{"formula": "Sr-La-Ga compound SrLaGa2", "sg": "P2_1/m, monoclinic", "xc": "MACE-MPA-0 (machine-learned potential)", "bulk modulus [GPa]": 33}
{"formula": "Zr2Hf4SeS", "sg": "Amm2", "xc": "PBEsol", "bulk modulus [GPa]": 133}
{"formula": "Ge3 Ni1 Pd2 Si1", "sg": "Cm, monoclinic", "xc": "MACE-MPA-0 (machine-learned potential)", "bulk modulus [GPa]": 111}
{"formula": "strontium palladium arsenide Sr2Pd4As3", "sg": "I-4m2, tetragonal", "xc": "PBEsol", "bulk modulus [GPa]": 97}
{"formula": "mercury thallium sulfide HgTl4S2", "sg": "P-1, triclinic", "xc": "PBEsol", "remark": "doubtful: it relaxed to a cell whose proportions differ from the given one's by over 8%", "bulk modulus [GPa]": 13}
{"formula": "Mn-Pt-Ni compound Mn2PtNi9", "sg": "P-3m1, trigonal", "xc": "PBEsol", "bulk modulus [GPa]": 209}
{"formula": "ordered NbCoSi0.5Ge0.5", "sg": "P-4m2, tetragonal", "xc": "HSE06", "bulk modulus [GPa]": 212}
{"formula": "La2Pd4P3", "sg": "I-4m2", "xc": "PBEsol", "bulk modulus [GPa]": 138}